Calculated properties

A gallium dopant on a zirconium site (Ga(Zr)) in monoclinic ZrO2 (charge 0, spin 1/2, about C1 symmetry, nucleus: Zr with 7 O at 2.03 to 2.28 Å, 2.28 Å from the atom with the most spin) was studied in r2SCAN on HSE06 geometries (remark: a lower, rearranged state exists; the isotropic part is numerically unsure by about 3 MHz; the isotropic part lacks core polarization; in a test radical the isotropic part was over 25% off the all-electron value), where its isotropic ⁹¹Zr HFCC equals 9.18 MHz.